- trigonal Ga3Ni2 [P-3m1]: GGA-PBE (ρλ)_c 18.41 10⁻¹⁶ Ω m²
- ThCr2Si2-type LaCo2Si2: GGA-PBE (ρλ)_c 9.224 10⁻¹⁶ Ω m²
- rhombohedral Sb [R-3m]: LAK (remark: doubtful: the k-mesh, or the interpolation on it, may be too coarse) (ρλ)_c 136.2 10⁻¹⁶ Ω m²
- rhombohedral HfVWC2 [R3m]: GGA-PBEsol (ρλ)_c 15.48 10⁻¹⁶ Ω m²
- tetragonal YNi2Ga2C [I4/mmm]: GGA-PBE (ρλ)_c 11.78 10⁻¹⁶ Ω m²
- tetragonal Cu2TlTe2 [I4/mmm], cell parameters taken from Cu2TlSe2: GGA-PBEsol (ρλ)_c 34.48 10⁻¹⁶ Ω m²
- RuNiCu [P3m1], on the lattice of CoNiCu: GGA-PBEsol (ρλ)_c 8.244 10⁻¹⁶ Ω m²
- trigonal Ti2VCN2 [P3m1]: GGA-PBE (ρλ)_c 10.26 10⁻¹⁶ Ω m²
- tetragonal NbGa3 [I4/mmm]: GGA-PBE (remark: doubtful) (ρλ)_c 35.92 10⁻¹⁶ Ω m²
- BiCu [P63/mmc]: GGA-PBE (ρλ)_c 8.977 10⁻¹⁶ Ω m²
- LaPd2Si2 [I4/mmm]: GGA-PBE (ρλ)_c 8.570 10⁻¹⁶ Ω m²
- tetragonal HfMo2WN2 [P4mm]: GGA-PBEsol (ρλ)_c 28.45 10⁻¹⁶ Ω m²
- tetragonal LaIrGe3 [I4mm], cell parameters taken from LaIrSi3: GGA-PBE (ρλ)_c 16.33 10⁻¹⁶ Ω m²
- hcp Ag [P63/mmc]: GGA-PBEsol (ρλ)_c 8.730 10⁻¹⁶ Ω m²
- AlB2-type HfB2, at 8 GPa: GGA-PBEsol (ρλ)_c 22.86 10⁻¹⁶ Ω m²
- trigonal Hf2VCN2 [P3m1], cell parameters taken from Ti2VCN2: GGA-PBE (ρλ)_c 11.66 10⁻¹⁶ Ω m²
- ZrP2 [P6/mmm]: GGA-PBE (ρλ)_c 9.720 10⁻¹⁶ Ω m²
- InBi [P4/nmm]: GGA-PBEsol (ρλ)_c 35.71 10⁻¹⁶ Ω m²
- TiMoAl2 [P4/mmm]: GGA-PBE (ρλ)_c 10.13 10⁻¹⁶ Ω m²
- 1T-PtSe2 [P-3m1]: PBE+D3(BJ) (ρλ)_c 31.58 10⁻¹⁶ Ω m²
- L10 NiCu [P4/mmm]: LDA (VWN) (ρλ)_c 8.781 10⁻¹⁶ Ω m²
- Ni2In3 [P-3m1], at 3 GPa: GGA-PBEsol (ρλ)_c 18.26 10⁻¹⁶ Ω m²
- CuAl2-type Ta2Ni: GGA-PBEsol (remark: doubtful) (ρλ)_c 8.118 10⁻¹⁶ Ω m²
- rhombohedral TiAl4 [R-3m]: GGA-PBE (ρλ)_c 25.08 10⁻¹⁶ Ω m²